Computed values

rev-vdW-DF2 gives orthorhombic stannous selenide (Pnma) (uniaxial strain ε = +2.25% along [010]) an E(ε) − E(0) of 1.718 meV per atom and a uniaxial normal stress (compression negative) of 0.978 GPa.

GFN1-xTB (tight binding) gives ordered Al0.75In0.25P (P-43m) (-0.5% biaxial strain parallel to (001)) (remark: without LO-TO splitting) a highest Γ-point phonon frequency of 365 1/cm.

r²SCAN gives Al1 As1 In7 P7 (Pm) (+1.5% biaxial strain parallel to (001)) a d_max from In to its first coordination shell of 2.642 Å and an out-of-plane strain ε⊥ for the (001) orientation of -0.828 %.

GGA-PBEsol gives N3 Nb1 Ta2 (Cm) (+1% biaxial strain parallel to (001)) a d_max from Ta to its first coordination shell of 2.242 Å and an out-of-plane strain ε⊥ for the (001) orientation of -0.558 %.